Computed values

compound	space group	system	theory	remark	result
Mg2(BO3)F	Pnma	Mg vacancy, site 4c at 0.13 0.25 0.57	r2SCAN with HSE06 band edges	further charges may be stable	transition level above valence band (-1/-2) 2.82 eV; transition level below conduction band (-1/-2) 3.72 eV
(1 0 0) orthorhombic Ca1 O6 Sr1 Ti2 surface	Pmc2_1	terminated by O over Ti, from the bulk band edges	r2SCAN	-	electron affinity 4.05 eV
rhombohedral Hg1 In4 P4 S1	R3m	Sn_In, site 3a: 0 0 0.4	HSE06	-	transition level above valence band (+1/0) 1.17 eV; transition level below conduction band (+1/0) 0.00 eV
ZrNi4In	F-43m	(110) surface, ending in half a plane of Ni over ZrNi2In	r2SCAN	-	outer atoms move out from slab middle (Ni) -0.27 Å
(0 0 1) monoclinic lanthanum scandium borate surface	C2/c	terminated by O over O and B, from the bulk band edges	HSE06	-	electron affinity 1.46 eV
α-quartz SiO2	P3221	Al on Si's site next to F on O's site	HSE06	-	metastable transition level above valence band (0/-1) 7.38 eV; metastable transition level below conduction band (0/-1) 0.41 eV; metastable transition level above valence band (-1/-2) 6.07 eV; metastable transition level below conduction band (-1/-2) 1.71 eV
cubic gallium(III) arsenide	-	Li_i–Ga_As complex	HSE06	-	transition level above valence band (+1/0) 0.15 eV; transition level below conduction band (+1/0) 1.20 eV; transition level above valence band (0/-1) 0.39 eV; transition level below conduction band (0/-1) 0.96 eV
(21-30) hexagonal Au1 Nd1 Sn1 surface	P6_3/mmc	terminated by Au (out of AuSn) over Sn (out of AuSn) and 2 Nd	r2SCAN	-	outer atoms move out from slab middle (Au) -0.46 Å
triclinic hafnium zirconate	P-1	neutral V_Zr, Zr-rich	r2SCAN	-	formation energy 15.21 eV
CaLaGa3S7	P21	-	r2SCAN with HSE06 band edges	-	p type limit above valence band 1.44 eV; n type limit below conduction band 0.98 eV
Si2N2O	Cmc21	O on N's site next to O on N's site	HSE06	-	binding energy (positive if they attract) (O_N(+1) + O_N(+1) → O_N–O_N(+2)) -0.86 eV; binding energy (positive if they attract) (O_N(-1) + O_N(-1) → O_N–O_N(-2)) 0.61 eV
orthorhombic Sb1 Sc1 Te3	Pnma	Cr_Sc	r2SCAN+rVV10 with HSE06 band edges	-	unpaired electrons (charge 0) 3; unpaired electrons (charge -1) 4
(2 1 0) orthorhombic Cu1 Hf1 Si1 surface	Pnma	terminated by Si over Hf	r2SCAN	-	work function 4.33 eV
BaNiF6	R-3m	-	r2SCAN+U	-	nearest neighbours (Ni–F) 1.78 Å; nearest neighbours (Ba–F) 2.80 Å
cubic calcium nitride fluoride	Fd-3m	O_N	HSE06	further charges may be stable	transition level above valence band (+1/-1) 2.19 eV; transition level below conduction band (+1/-1) 0.80 eV
PtS2	R-3m	P on S's site	r2SCAN+rVV10 with HSE06 band edges	-	emission width at 300 K (electron capture at charge 0) 0.25 eV
triclinic stannic iodate	P-1	O_i	r2SCAN+rVV10 with HSE06 band edges	-	transition level above valence band (+1/0) 1.73 eV; transition level below conduction band (+1/0) 2.47 eV; transition level above valence band (0/-2) 2.20 eV; transition level below conduction band (0/-2) 2.01 eV
orthorhombic Pt1 Sc1 Zn1	Cmcm	dilute Sn solute	r2SCAN	it replaces Sc	heat of solution at saturation 0.23 eV; change of volume 0.7 Å³ per solute atom
2H-molybdenum sulfoselenide	P6_3mc	N_Se, under the most favorable growth conditions for the defect	r2SCAN+rVV10 with HSE06 band edges	-	formation energy with Fermi level at valence band top (charge 0) 1.48 eV; formation energy with Fermi level at valence band top (charge -1) 1.73 eV
(0 0 1) tetragonal Ag4 Ba2 In3 Sn1 surface	P-4m2	terminated by half a plane of Ba over In and, on the other side, terminated by half a plane of Ba over Ag	r2SCAN	-	mean surface energy 0.78 J/m²; mean tensile surface stress averaged over directions -0.4 N/m
Ca3AlP3	Pnma	P vacancy, site 4c at 0.24 0.25 0.63	r2SCAN with HSE06 band edges	further charges may be stable	transition level above valence band (+3/+2) 0.27 eV; transition level below conduction band (+3/+2) 1.29 eV; transition level above valence band (+2/+1) 0.54 eV; transition level below conduction band (+2/+1) 1.02 eV; transition level above valence band (+1/0) 1.54 eV; transition level below conduction band (+1/0) 0.02 eV
2H-WS2	P63/mmc	C on S's site next to a vacancy of S	HSE06	-	binding energy (positive if they attract) (C_S(0) + v_S(0) → C_S–v_S(0)) 1.24 eV; binding energy (positive if they attract) (C_S(-1) + v_S(0) → C_S–v_S(-1)) 0.72 eV
Mg2ZnP2	P3m1	P on Zn's site	r2SCAN with HSE06 band edges	-	transition level above valence band (+3/+1) 0.29 eV; transition level below conduction band (+3/+1) 1.36 eV; transition level above valence band (+1/-1) 0.83 eV; transition level below conduction band (+1/-1) 0.82 eV; transition level above valence band (-1/-2) 0.88 eV; transition level below conduction band (-1/-2) 0.78 eV
diamond cubic elemental silicon	Fd-3m	C_i–Pt_Si complex	r2SCAN	Pt_Si–C_i can rearrange into a lower defect; at or just beyond a band edge in HSE06	transition level above valence band (-1/-2) 0.75 eV
monoclinic O4 W1 Zn2	C2/c	V_O, 8f site at (0.15, 0.29, 0.68)	r2SCAN with HSE06 band edges	-	zero phonon line (hole capture at charge -1) 1.08 eV; relaxation energy (hole capture at charge -1) 0.66 eV; mean phonon energy (hole capture at charge -1) 41 meV; classical barrier to nonradiative capture (hole capture at charge -1) 0.06 eV
rhombohedral Au1 S2 Y1	R-3m	V_Y, under the most favorable growth conditions for the defect	r2SCAN+rVV10 with HSE06 band edges	further charges may be stable	formation energy with Fermi level at valence band top (charge -3) 6.32 eV
chalcopyrite beryllium silicon nitride	I-42d	Al_Si	r2SCAN with HSE06 band edges	further charges may be stable	unpaired electrons (charge 0) 1; unpaired electrons (charge -1) 0.00
cubic Bi1 Co1 Zr1	F-43m	Te_Bi, under the most favorable growth conditions for the defect	r2SCAN with HSE06 band edges	further charges may be stable	formation energy with Fermi level in mid gap -0.13 eV
(0 1 0) triclinic Cl2 O3 Rb1 Se1 Y1 surface	P-1	terminated by O over Cl	r2SCAN	-	tensile surface stress averaged over directions 0.4 N/m
zinc-blende cadmium(II) telluride	-	Cr_Cd	HSE06	-	emission width at 300 K (hole capture at charge -1) 0.21 eV
(01-12) rhombohedral Co2 Sn3 Te3 surface	R-3	terminated by half a plane of Sn over 2 Te, from the bulk band edges	r2SCAN	-	ionization potential 4.86 eV
(1 0 0) orthorhombic Ba1 N2 O2 Si2 surface	Pbcn	terminated by half a plane of Ba over O, from the bulk band edges	HSE06	-	electron affinity -1.27 eV